{"formula": "low-cristobalite SiO2(101) with 4.9 NH2 per square nanometre", "case": "etch step (*O)2Si(OH)2 + H2O(g) → (*O)Si(OH)3 + *OH (H2O breaking the Si-O back bond; once the site has reacted with 1 H2O), A_cell = 1.63 nm²", "xc": "transition-state theory on RPBE//r2SCAN+rVV10", "remark": "r2SCAN+rVV10 missed its lab check on barriers; the surface is metastable, as it has a lower form", "log10 of the rate of crossing the barrier in s⁻¹ (from the gas at 1 Torr, per free site, 25 °C)": -21.8, "log10 of the rate of crossing the barrier in s⁻¹ (from the gas at 1 Torr, per free site, 250 °C)": -11.9, "log10 of the rate of crossing the barrier in s⁻¹ (from the gas at 1 Torr, per free site, 600 °C)": -6.5}
{"formula": "surface-fluorinated monoclinic HfO2(001) bearing 7.6 bridging fluorine atoms per square nanometer", "case": "surface Hf atom (bonded to 4 O and 2 F, and to O of the adsorbate; 1.1 Å below the adsorbate-free surface's top heavy atom; one of 2 alike) beside intact adsorbed Mo(CO)6, areal coverage of 0.95 per square nanometer", "xc": "HSE06 ΔSCF on r2SCAN+rVV10 geometries", "remark": "its lab check passed, but had no case like this; one of several forms of this termination; the surface is metastable, as it has a lower form; its calibration, in a metal, may not carry over; less sure for a transition metal in a compound", "core-level Hf 4f7/2 binding energy (from the vacuum level of the adsorbate-free surface, calibrated to one measured line) [eV]": 22.75}